clean 4H-SiC (11-20), C atom (in C5H7O2; bonded to 3 H and C; one of 2 alike) of reacted acetylacetone (enol) (split into C5H7O2 (on C and Si) and H (on C)), coverage 0.93 × 10¹⁴ cm⁻² by r²SCAN ΔSCF on r²SCAN+rVV10 geometries (remark: other products may be lower) => C 1s core ionization energy (relative to the vacuum level of the surface with no adsorbate, calibrated using one experimental peak) 289.94 eV, C 1s binding energy shift relative to the substrate peak 2.13 eV, initial-state C 1s chemical shift referenced to the substrate signal 0.25 eV, final-state (screening) contribution to the C 1s binding energy shift from the substrate line 1.88 eV
α-cristobalite SiO2(101) with 4.9 single silanols per nm², C atom (bonded to H, 2 C and Y; one of 12 alike) of intact adsorbed Y(EtCp)3, coverage 0.61 per nm² by HSE06 ΔSCF on r²SCAN+rVV10 geometries (remark: its lab check passed, but had no case like this) => C 1s core ionization energy (relative to the vacuum level of the surface with no adsorbate, calibrated using one experimental peak) 288.94 eV
monoclinic HfO2(-111) hydroxylated to 2.3 bridged and 2.3 terminal OH groups/nm², C atom (bonded to 3 H and C; 1.6 Å above the adsorbate-free surface's top heavy atom) of intact adsorbed Hf(NEt2)4, coverage 0.57 × 10¹⁴ cm⁻² by HSE06 ΔSCF on r²SCAN+rVV10 geometries (remark: its lab check passed, but had no case like this; at best metastable, as a reacted form is lower) => C 1s core ionization energy (relative to the vacuum level of the surface with no adsorbate, calibrated using one experimental peak) 289.76 eV
hydroxylated anatase TiO2(001) slab with 4.7 terminally bound OH per nm² of surface, C atom (in C2H6Al; bonded to 3 H and Al; C-Al 1.97 Å) of the adsorbed product of the step O-H* + AlMe3 → O-AlMe2* + CH4, coverage 0.78 × 10¹⁴ cm⁻² by PBEsol ΔSCF on r²SCAN+rVV10 geometries (remark: its lab check passed, but had no case like this; the real surface's full reconstruction is left out; the product may have lower forms) => C 1s core ionization energy (relative to the vacuum level of the surface with no adsorbate, calibrated using one experimental peak) 288.45 eV
bare Mo(110) slab, C atom (in C4H12N2Ti; bonded to 3 H and N; C-N 1.44 Å) of the adsorbed product of the step Ti(NMe2)3* → Ti(NMe2)2* + NMe2* (earlier: Ti(NMe2)4 dissociates at its bond to NMe2), coverage 0.89 × 10¹⁴ cm⁻² by PBEsol ΔSCF on r²SCAN+rVV10 geometries (remark: its lab check passed, but had no case like this; the product may have lower forms; the hole is probably overscreened in this small cell) => C 1s binding energy (referenced to the Fermi level, calibrated to one measured line) 285.56 eV
TiN(111) with NH adsorbed at 100% of the lattice positions that the next N atoms would occupy, C atom (in C7H13N2Ti; bonded to H, 2 C and Ti; one of 5 alike) of the adsorbed product of the step N-Ti(C5H5)(NMe2)2* + NH3 → N-Ti(C5H5)(NH2)(NMe2)* + HNMe2 (earlier: TiCp(NMe2)3 binds at N-H and loses NMe2 as HNMe2), coverage 1.08 × 10¹⁴ cm⁻² by r²SCAN ΔSCF on r²SCAN+rVV10 geometries (remark: its lab check passed, but had no case like this; an idealized termination; the product may have lower forms; the hole is probably overscreened in this small cell; a charge-transfer final state, so the main line may lie higher) => C 1s binding energy (referenced to the Fermi level, calibrated to one measured line) 285.50 eV
a-Al2O3 functionalized with OH at 7.2 groups/nm², C atom (bonded to 2 H, N and C; one of 4 alike) of intact adsorbed Hf(NEtMe)4, coverage 0.45 × 10¹⁴ cm⁻² by r²SCAN ΔSCF on r²SCAN+rVV10 geometries (remark: its lab check passed, but had no case like this; one small patch, and a learned potential made the glass; the surface is metastable, as it has a lower form; at best metastable, as a reacted form is lower) => C 1s core ionization energy (relative to the vacuum level of the surface with no adsorbate, calibrated using one experimental peak) 290.59 eV
Cl:Si0.5Ge0.5(100)-(2×1) with both atoms of every dimer singly Cl-terminated, C atom (in C4H10Ga; bonded to 2 H, C and Ga; one of 2 alike) of reacted GaEt3 (split into C4H10ClGa (with Cl from the slab, on Cl) and C2H5 (on Ge)), coverage 0.82 × 10¹⁴ cm⁻² by PBEsol ΔSCF on r²SCAN+rVV10 geometries (remark: its lab check passed, but had no case like this; one random arrangement of the alloy; other products may be lower) => C 1s core ionization energy (relative to the vacuum level of the surface with no adsorbate, calibrated using one experimental peak) 289.20 eV
bare diamond(100) with an (2×1) reconstruction of symmetric dimers, surface C atom (bonded to 3 C, and to Cl of the adsorbate; 0.1 Å above the adsorbate-free surface's top heavy atom) beside reacted BCl3 (split into BCl2 (on C) and Cl (on C)), coverage 0.99 × 10¹⁴ cm⁻² by HSE06 ΔSCF on r²SCAN+rVV10 geometries (remark: its lab check passed, but had no case like this; other products may be lower) => C 1s core ionization energy (relative to the vacuum level of the surface with no adsorbate, calibrated using one experimental peak) 292.05 eV, C 1s binding energy shift relative to the substrate peak 1.05 eV
bare (10-10) face of AlN, C atom (in C5H2F5O2; bonded to 3 F and C) of reacted hexafluoroacetylacetone (enol) (split into C5H2F5O2 (on Al and N) and F (on Al)), coverage 1.08 × 10¹⁴ cm⁻² by r²SCAN ΔSCF on r²SCAN+rVV10 geometries (remark: its lab check passed, but had no case like this; other products may be lower; less sure, as electrons probably drifted into a level that the hole pulls down) => C 1s core ionization energy (relative to the vacuum level of the surface with no adsorbate, calibrated using one experimental peak) 297.28 eV
bare Al(111) slab, C atom (in C5O5W; bonded to O and W; one of 5 alike) of the adsorbed product of the step W(CO)6 → W(CO)5* + CO*, coverage 0.91 × 10¹⁴ cm⁻² by RPBE ΔSCF on r²SCAN+rVV10 geometries (remark: its lab check passed, but had no case like this; the product may have lower forms) => C 1s binding energy (referenced to the Fermi level, calibrated to one measured line) 286.05 eV
bare NiSi (010) substrate (Pnma axes, b < a, c), C atom (bonded to H, C and N, and to Ni of the surface) of intact adsorbed pyrrole, coverage 0.89 × 10¹⁴ cm⁻² by r²SCAN ΔSCF on r²SCAN+rVV10 geometries (remark: its lab check passed, but had no case like this; the thin slab distorts; the surface is metastable, as it has a lower form) => C 1s binding energy (referenced to the Fermi level, calibrated to one measured line) 285.45 eV
bare Co(0001), C atom (bonded to 2 N, and to Co of the surface) of intact adsorbed 1,3-dimethylimidazol-2-ylidene, coverage 1.19 per nm² by r²SCAN ΔSCF on r²SCAN+rVV10 geometries (remark: its lab check passed, but had no case like this) => C 1s binding energy (referenced to the Fermi level, calibrated to one measured line) 285.56 eV
a-Ta2O5 functionalized with OH at 4.7 groups/nm², C atom (in C6H16HfN2; bonded to 2 H, N and C; one of 2 alike) of the adsorbed product of the step O-H* + O-Hf(NEtMe)3* → (O)2Hf(NEtMe)2* + HNEtMe (earlier: Hf(NEtMe)4 binds at O-H and loses NEtMe as HNEtMe), coverage 0.79 × 10¹⁴ cm⁻² by r²SCAN ΔSCF on r²SCAN+rVV10 geometries (remark: its lab check passed, but had no case like this; one small patch, and a learned potential made the glass; the surface is metastable, as it has a lower form; the product may have lower forms) => C 1s core ionization energy (relative to the vacuum level of the surface with no adsorbate, calibrated using one experimental peak) 290.37 eV
bare Pt(111) slab, C atom (in C5H16NSi2; bonded to 3 H and Si; one of 5 alike) of reacted SiMe3(NHSiMe3) (split into C5H16NSi2 (on Pt) and CH3 (on Pt)), coverage 0.94 × 10¹⁴ cm⁻² by RPBE ΔSCF on r²SCAN+rVV10 geometries (remark: its lab check passed, but had no case like this; other products may be lower) => C 1s binding energy (referenced to the Fermi level, calibrated to one measured line) 283.64 eV
hydroxylated monoclinic ZrO2(-111), with 4.5 bridging OH per nm², C atom (bonded to 4 C) of intact adsorbed tBuCOOH, coverage 0.75 per nm² by r²SCAN ΔSCF on r²SCAN+rVV10 geometries (remark: its lab check passed, but had no case like this; at best metastable, as a reacted form is lower) => C 1s core ionization energy (relative to the vacuum level of the surface with no adsorbate, calibrated using one experimental peak) 290.61 eV
bare Pd(111) slab, C atom (in C5O5W; bonded to O and W; one of 2 alike) of reacted W(CO)6 (split into C5O5W (on Pd) and CO (on Pd)), coverage 0.95 × 10¹⁴ cm⁻² by r²SCAN ΔSCF on r²SCAN+rVV10 geometries (remark: its lab check passed, but had no case like this; other products may be lower) => C 1s binding energy (referenced to the Fermi level, calibrated to one measured line) 285.62 eV
bare (110) face of GaAs, C atom (bonded to H, 2 C and Pt) of intact adsorbed Pt(MeCp)Me3, coverage 0.74 × 10¹⁴ cm⁻² by HSE06 ΔSCF on r²SCAN+rVV10 geometries (remark: its lab check passed, but had no case like this; partly dissociated, with a bond stretched by over 18%) => C 1s core ionization energy (relative to the vacuum level of the surface with no adsorbate, calibrated using one experimental peak) 288.96 eV
bare Cu(111) slab, C atom (bonded to 3 H and C; one of 2 alike) of intact adsorbed HNEt2, coverage 1.14 × 10¹⁴ cm⁻² by PBEsol ΔSCF on r²SCAN+rVV10 geometries (remark: its lab check passed, but had no case like this; the hole is probably overscreened in this small cell) => C 1s binding energy (referenced to the Fermi level, calibrated to one measured line) 284.87 eV
hydroxylated β-Ga2O3(010), with 5.8 terminal OH and 5.8 bridging OH per nm², C atom (in C2H6Al; bonded to 3 H and Al; C-Al 2.00 Å) of the adsorbed product of the step O-H* + AlMe3 → O-AlMe2* + CH4, coverage 0.73 per nm² by PBEsol ΔSCF on r²SCAN+rVV10 geometries (remark: its lab check passed, but had no case like this; the product may have lower forms) => C 1s core ionization energy (relative to the vacuum level of the surface with no adsorbate, calibrated using one experimental peak) 287.71 eV
bare (10-10) face of GaN, C atom (bonded to H, 2 C and Mg; one of 4 alike) of intact adsorbed MgCp2, coverage 1.01 × 10¹⁴ cm⁻² by PBEsol ΔSCF on r²SCAN+rVV10 geometries (remark: its lab check passed, but had no case like this; partly dissociated, with a bond stretched by over 18%) => C 1s core ionization energy (relative to the vacuum level of the surface with no adsorbate, calibrated using one experimental peak) 289.76 eV
Ru(0001) slab with an ordered (2×2) overlayer of O adatoms in threefold hcp positions (¼ monolayer), C atom (bonded to 4 C; one of 2 alike) of intact adsorbed 2,2,6,6-tetramethyl-3,5-heptanedione (enol), coverage 0.57 × 10¹⁴ cm⁻² by RPBE ΔSCF on r²SCAN+rVV10 geometries (remark: its lab check passed, but had no case like this) => C 1s binding energy (referenced to the Fermi level, calibrated to one measured line) 285.54 eV
clean β-Si3N4(10-10) surface, C atom (bonded to 2 C and N) of intact adsorbed aniline, coverage 0.76 × 10¹⁴ cm⁻² by PBEsol ΔSCF on r²SCAN+rVV10 geometries (remark: its lab check passed, but had no case like this; at best metastable, as a reacted form is lower; a bond of the surface opens; less sure, as electrons probably drifted into a level that the hole pulls down) => C 1s core ionization energy (relative to the vacuum level of the surface with no adsorbate, calibrated using one experimental peak) 292.91 eV
bare (111) face of Cu2O, C atom (in CH3; bonded to 3 H, and to O of the surface) of reacted AlMe2Cl (split into CH3AlCl (on Cu and O) and CH3O (with O from the slab, with no bond to the surface)), coverage 0.81 × 10¹⁴ cm⁻² by HSE06 ΔSCF on r²SCAN+rVV10 geometries (remark: its lab check passed, but had no case like this; another termination may be more stable; the surface is metastable, as it has a lower form; other products may be lower; less sure, as electrons probably drifted into a level that the hole pulls down) => C 1s core ionization energy (relative to the vacuum level of the surface with no adsorbate, calibrated using one experimental peak) 291.79 eV
unpassivated germanium (100) in the p(2×2) tilted-dimer structure, C atom (in C2H5; bonded to 2 H and C, and to Ge of the surface) of reacted GaEt3 (split into C4H10Ga (on Ge) and C2H5 (on Ge)), coverage 0.78 × 10¹⁴ cm⁻² by HSE06 ΔSCF on r²SCAN+rVV10 geometries (remark: its lab check passed, but had no case like this; other products may be lower) => C 1s core ionization energy (relative to the vacuum level of the surface with no adsorbate, calibrated using one experimental peak) 288.73 eV
bare Ir(111) slab, C atom (in C2H4; bonded to 2 H and C, and to Ir of the surface; one of 2 alike) of the adsorbed product of the step Et* → CH2=CH2* + H* (earlier: Et is adsorbed alone), coverage 0.98 × 10¹⁴ cm⁻² by PBEsol ΔSCF on r²SCAN+rVV10 geometries (remark: the product may have lower forms) => C 1s binding energy (referenced to the Fermi level, calibrated to one measured line) 283.12 eV
hydroxylated wurtzite ZnO(0001) surface with 5.6 OH per nm² in bridge sites, C atom (bonded to H and 2 C; one of 3 alike) of intact adsorbed pyridine, coverage 0.92 × 10¹⁴ cm⁻² by PBEsol ΔSCF on r²SCAN+rVV10 geometries (remark: the slab has an unscreened polarization field; the slab's own field lowers the top's lines by roughly 0.2 eV against the substrate's; a bond of the surface opens; less sure, as electrons probably drifted into a level that the hole pulls down) => C 1s core ionization energy (relative to the vacuum level of the surface with no adsorbate, calibrated using one experimental peak) 289.48 eV
bare (100) face of MgO, C atom (bonded to 3 H and N; one of 2 alike) of intact adsorbed SiH3(NMe2), coverage 0.71 × 10¹⁴ cm⁻² by HSE06 ΔSCF on r²SCAN+rVV10 geometries (remark: its lab check passed, but had no case like this) => C 1s core ionization energy (relative to the vacuum level of the surface with no adsorbate, calibrated using one experimental peak) 290.01 eV
bare W(110) slab, C atom (bonded to 3 H and C; one of 3 alike) of intact adsorbed NEt3, coverage 0.88 × 10¹⁴ cm⁻² by PBEsol ΔSCF on r²SCAN+rVV10 geometries (remark: its lab check passed, but had no case like this; the hole is probably overscreened in this small cell; a charge-transfer final state, so the main line may lie higher) => C 1s binding energy (referenced to the Fermi level, calibrated to one measured line) 285.60 eV
bare Rh(111), C atom (in C4CrO4; bonded to O and Cr, and to 2 Rh of the surface) of reacted Cr(CO)6 (split into C4CrO4 (on Rh) and 2 × CO (on Rh)), coverage 1.01 per nm² by RPBE ΔSCF on r²SCAN+rVV10 geometries (remark: its lab check passed, but had no case like this; other products may be lower) => C 1s binding energy (referenced to the Fermi level, calibrated to one measured line) 285.10 eV